First-principles data

With DFT (r2SCAN), we obtain for rock-salt ZrSe (space group Fm-3m) a computed energy band gap of 0.00 eV.